According to one-shot HSE06 on r²SCAN+rVV10 orbitals and geometries, a slab model of the orthorhombic Pca21 HfO2 (011) surface (free-standing, 4 cation layers) (3 adsorbed H2O per face in a 37 Å² cell, negative face given 1 H⁺ taken from the positive face, polar direction c) (remark: not checked against measurements; some molecules are loosely bound and turn easily; sensitive to the arrangement of H) has an ionization energy shift with respect to the bare film (referenced to the bulk band edge, average of both faces) of 0.05 eV.